Computed values

OH⁻-mediated Si–N bond breaking in the SiF3-N(SiH3)2 cluster model of silicon nitride in water, microsolvated by 6 extra waters, 1 mol/L etchant, associative route; ωB97M-V/C-PCM//B3LYP-D4 (remark: this method missed its lab check; in ωB97M-V/SMD it lies below a neighboring minimum, so is no barrier from that side); Gibbs energy of the second transition state relative to the separated reactants (Si-O forms, 25 °C) -37.1 kJ/mol; Gibbs energy of the fourth transition state relative to the separated reactants (Si-N breaks, 25 °C) -62.7 kJ/mol
Si–H oxidation reaction between SiH(OH)2-H and CH3C(O)OOH in water, extra explicit H2O: 3, etchant: 1 mol/L, reaction type: multistep oxidation; PBE0-D3(BJ)/SMD//B3LYP-D4 (remark: this method missed its lab check; in ωB97M-V/SMD it lies below a neighboring minimum, so is no barrier from that side); Gibbs energy of the second transition state relative to the separated reactants (2 H transfers, 25 °C) 53.9 kJ/mol
the aqueous cleavage of the Si-N bond of SiF3-N(CH3)2 (a cluster model of SiCN) by water, 3 further explicit waters, in pure water, associative path; ωB97M-V/SMD//B3LYP-D4 (remark: this method missed its lab check; in ωB97M-V/SMD it lies below a neighboring minimum, so is no barrier from that side; a structure keeps a stray imaginary mode); Gibbs energy of the second transition state relative to the separated reactants (H transfer, 25 °C) 28.9 kJ/mol
oxidation of the Ge–H bond in the Ge cluster model Ge(GeH3)2F-H by peracetic acid in aqueous solution, extra explicit H2O: 3, etchant: 1 mol/L, reaction type: multistep oxidation; r²SCAN-D4/SMD//B3LYP-D4 (remark: this method missed its lab check); Gibbs energy of the second transition state relative to the separated reactants (Ge-O forms, H-O forms, Ge-H breaks and O-O breaks, 25 °C) 61.1 kJ/mol
the aqueous oxidation of the Ge-Ge bond of Ge(GeH3)(OH)F-GeH3 (a cluster model of germanium) by peracetic acid, 3 further explicit waters, etchant at 1 mol/L, multistep oxidation; ωB97M-V/SMD//B3LYP-D4 (remark: this method missed its lab check; probably too high, as this functional overestimates saddles with a long O-O bond); Gibbs energy of the second transition state relative to the separated reactants (Ge-O forms, Ge-Ge breaks, O-O breaks and H transfer, 25 °C) 105.5 kJ/mol
H2O2 + F⁻ (aq) oxidation of the Si–C bond of the SiC or SiCO cluster model SiF3–CH2SiH3, microsolvated by 3 additional waters, 1 M etchant with its components preassociated, oxidation via a stepwise route; ωB97M-V/C-PCM//B3LYP-D4 (remark: this method missed its lab check; in ωB97M-V/SMD it lies below a neighboring minimum, so is no barrier from that side); Gibbs energy of the second transition state relative to the separated reactants (Si-O forms and 2 H transfers, 25 °C) 49.2 kJ/mol
F⁻-induced scission of the Si-Br bond of the halogen-etched Si model cluster Si(SiH3)3-Br in water, with 1 more explicit water and 1 M etchant, adduct-forming associative path; DLPNO-CCSD(T)/CBS//B3LYP-D4 plus ωB97M-V/SMD solvation (remark: this method missed its lab check; no saddle was found, so a constrained structure stands in for it; with so few waters the separated reactants lie too high, so the etchant seems too reactive); Gibbs energy of the second transition state relative to the separated reactants (Si-Br breaks, 25 °C) -73.3 kJ/mol
In–O bond cleavage in InCl2(H2O)-OIn(OH)2(H2O) (a cluster model of In2O3) by H2O2 in aqueous solution with the reagent's O–O bond left intact, 3 extra explicit H2O, [etchant] = 1 M, incoming ligand coordinates to the metal first; PBE0-D3(BJ)/SMD//B3LYP-D4 (remark: this method missed its lab check; in ωB97M-V/SMD it lies below a neighboring minimum, so is no barrier from that side; includes the metal's uptake of water; the metal may hold too few waters; forms with a further bridge, which can be much lower, were left out); Gibbs energy of the second transition state relative to the separated reactants (H transfer, 25 °C) -32.7 kJ/mol
Si–O bond cleavage in Si(OSiH3)F2-OSiH3 (a cluster model of SiO2) by H3PO4 together with H3O⁺ in aqueous solution, with 3 extra water molecules treated explicitly, 1 mol L⁻¹ preassembled etchant, via an associative pathway; PBE0-D3(BJ)/SMD//B3LYP-D4 (remark: this method missed its lab check; in ωB97M-V/SMD it lies below a neighboring minimum, so is no barrier from that side); Gibbs energy of the second transition state relative to the separated reactants (H transfer, 25 °C) 51.8 kJ/mol
oxidation of the Ge–H bond in the SiGe cluster model Ge(SiH3)2(OH)–H by H2O2 in aqueous solution, extra explicit H2O: 3, etchant: 1 mol/L, reaction type: multistep oxidation; ωB97M-V/SMD//B3LYP-D4 (remark: this method missed its lab check; probably too high, as this functional overestimates saddles with a long O-O bond); Gibbs energy of the second transition state relative to the separated reactants (H-O forms, Ge-H breaks and O-O breaks, 25 °C) 151.7 kJ/mol
the aqueous cleavage of the Si-O bond of Si(OH)2F-OH by water (helped by H3PO4), 3 further explicit waters, etchant at 1 mol/L, associative path; PBE0-D3(BJ)/SMD//B3LYP-D4 (remark: this method missed its lab check; in ωB97M-V/SMD it lies below a neighboring minimum, so is no barrier from that side); Gibbs energy of the second transition state relative to the separated reactants (2 H transfers, 25 °C) 37.4 kJ/mol
reaction of aqueous OH⁻ and N(CH3)4⁺ with Si(SiH3)F2-H that breaks its Si-H bond (a cluster representing silicon), with 3 extra water molecules treated explicitly, 1 mol L⁻¹ preassembled etchant, via an associative pathway; PBE0-D3(BJ)/SMD//B3LYP-D4 (remark: this method missed its lab check; no saddle was found, so a constrained structure stands in for it; in ωB97M-V/SMD it lies below a neighboring minimum, so is no barrier from that side); Gibbs energy of the second transition state relative to the separated reactants (Si-H breaks, 25 °C) -0.5 kJ/mol
GeH(GeH3)2-SiH3 + HO2⁻ reaction in aqueous solution (Ge–Si bond oxidation, SiGe cluster model), extra explicit H2O: 3, etchant: 1 mol/L, reaction type: multistep oxidation; ωB97M-V/C-PCM//B3LYP-D4 (remark: this method missed its lab check); Gibbs energy of the second transition state relative to the separated reactants (Ge-Si breaks, 25 °C) 25.9 kJ/mol
aqueous-phase hydrolysis of the Si-O linkage by water in the Si(GeH3)3-OH cluster representing SiGe, +3 explicit H2O, pure H2O, associative; r²SCAN-D4/SMD//B3LYP-D4 (remark: this method missed its lab check; in ωB97M-V/SMD it lies below a neighboring minimum, so is no barrier from that side); Gibbs energy of the second transition state relative to the separated reactants (Si-O breaks and H transfer, 25 °C) 69.0 kJ/mol
aqueous cleavage of the Zn-O bond of Zn(OH)(H2O)2-OZn(OH)(H2O)2 (a cluster model of an oxide of In, Ga, Zn or Sn, such as IGZO or ITO) by two HF, 1 M pre-complexed etchant, +3 explicit H2O, new metal-ligand bond forms first; LC-ωPBE-D3(BJ)/SMD//B3LYP-D4 (remark: this method missed its lab check; includes the metal's uptake of water; the metal may hold too few waters; forms with a further bridge, which can be much lower, were left out); Gibbs energy of the second transition state relative to the separated reactants (Zn-F forms, 25 °C) -39.6 kJ/mol; Gibbs energy of the second intermediate relative to the separated reactants (with the bond whole and a new group other than water on the metal, 25 °C) -67.8 kJ/mol; Gibbs energy of the third transition state relative to the separated reactants (H transfer, 25 °C) -45.6 kJ/mol
aqueous-phase rupture of the Si–O linkage by H2O, facilitated by H3PO4, in hafnium silicate modeled as the cluster SiF3-OHf(OH)3, microsolvated by 3 extra waters, 1 mol/L etchant, associative route; r²SCAN-D4/SMD//B3LYP-D4 (remark: this method missed its lab check; in ωB97M-V/SMD it lies below a neighboring minimum, so is no barrier from that side; includes the metal's uptake of water; the metal may hold too few waters; forms with a further bridge, which can be much lower, were left out); Gibbs energy of the second transition state relative to the separated reactants (H transfer, 25 °C) -44.6 kJ/mol; Gibbs energy of the fourth transition state relative to the separated reactants (H transfer, 25 °C) -36.7 kJ/mol